crystal, space group, method, formation energy per atom [eV/atom]
In₂(O₂)F₆, "Fmmm, No. 69", r2SCAN+rVV10, -2.20
K₂MnBr₄Cl₂, "C2/m, No. 12", r2SCAN+U+rVV10, -1.40
Np2Au3Al4Si2, Cmmm, r2SCAN, -0.63
Hf₆CuAl₂, "P6̄2m, No. 189", r2SCAN, -0.27